Simulation summary

transition-state theory on RPBE//r²SCAN+rVV10 predicts that the reaction SiH3CH3(g) → SiH2CH3* + H* (dissociative adsorption) at the two atoms of one dimer (bare Si and bare Si) on clean silicon (001) 2×1 surface under an equibiaxial in-plane strain of −3.0% (A = 2.22 nm² per surface cell) (remark: r2SCAN+rVV10 missed its lab check on barriers) has a base-10 logarithm of the per-site rate (s⁻¹, per free site) of barrier crossing from the gas at 1 Torr and 400 °C of -1.1, a base-10 logarithm of the per-site rate (s⁻¹, per free site) of barrier crossing from the gas at 1 Torr and 600 °C of -0.4, a base-10 logarithm of the per-site rate (s⁻¹, per free site) of barrier crossing from the gas at 1 Torr and 800 °C of 0.1 and a base-10 logarithm of the per-site rate (s⁻¹, per free site) of barrier crossing from the gas at 1 Torr and 1000 °C of 0.5.